Calculated properties

indium(110)/yttrium dihydride (110) junction, lattice match 4
functional: r2SCAN+rVV10
work of separation (WoS): 1.39 J m⁻²
shortest interfacial contact distance: 2.45 Å
work function difference (In minus YH₂): 2.38 eV

cadmium(0001)/platinum disulfide monolayer
functional: r2SCAN+rVV10
unrelaxed work of separation W_sep: 0.562 J m⁻²
interfacial separation d_int: 2.96 Å
work function Φ of the contact: 3.87 eV
change in vacuum level upon adsorption of the 2D material: 1.00 eV

barium hexafluorotitanate (101̄0)/barium triselenide (001) junction
functional: r2SCAN+rVV10
work of separation (WoS): 0.414 J m⁻²
shortest interfacial contact distance: 2.73 Å
interfacial dipole energy: -0.918 eV

monolayer magnesium bromide stacked on monolayer Mo₀.₇₅W₀.₂₅Te₂
functional: HSE06 with r2SCAN's spin-orbit shift
calculated band gap of Mo₀.₇₅W₀.₂₅Te₂: 1.33 eV
calculated band gap of MgBr₂: 5.90 eV

BaMg₂Bi₂(0001)/cesium peroxide (011) interface
functional: r2SCAN+rVV10 with HSE06 band edges
Ev(BaMg₂Bi₂) - Ev(CsO): 0.0918 eV
Ec(BaMg₂Bi₂) - Ec(CsO): -2.57 eV

CuAu-I ordered In₀.₅Ga₀.₅As
functional: r2SCAN+rVV10
mass per unit volume: 5.50 g/cc
E_compound − E_competing phases: 23 meV/atom
crystal binding energy relative to isolated atoms: 3.33 eV/atom

Fm-3m Co2FeAl(100) on Pnma YCuS2(100), fit 2
functional: r2SCAN+rVV10
remark: this method failed a lab check: work of separation
work of separation (WoS): 1.74 J m⁻²

monolayer PtSTe stacked on monolayer tin diselenide
functional: HSE06 with r2SCAN's spin-orbit shift
remark: unreliable, as it has next to no gap
calculated band gap of SnSe₂: 1.45 eV
calculated band gap of PtSTe: 1.23 eV

R-3m CuCrO2(11-20) on P63/mmc MoSe2(0001)
functional: r2SCAN+rVV10 with HSE06 band edges
Ev(CuCrO₂) - Ev(MoSe₂): -0.101 eV
Ec(CuCrO₂) - Ec(MoSe₂): 1.76 eV

C2/c SnNb2O6(100) on P42/mnm ZnF2(101)
functional: r2SCAN+rVV10 with HSE06 band edges
Ev(SnNb₂O₆) - Ev(ZnF₂): 3.46 eV
Ec(SnNb₂O₆) - Ec(ZnF₂): -0.216 eV

cubic zinc sulfide (110)/Cs₂Se₃(010) junction
functional: r2SCAN+rVV10
work of separation (WoS): 0.181 J m⁻²
shortest interfacial contact distance: 3.62 Å
interfacial dipole energy: 0.780 eV

silicon/SiGe (Ge content 62.5%) interface (substrate: Si(001))
functional: HSE06+SOC
Ec(Si₀.₃₇₅Ge₀.₆₂₅) - Ec(Si): 0.226 eV
Ev(Si) - Ev(Si₀.₃₇₅Ge₀.₆₂₅): -0.656 eV
calculated band gap of Si: 1.12 eV
calculated band gap of Si₀.₃₇₅Ge₀.₆₂₅: 0.693 eV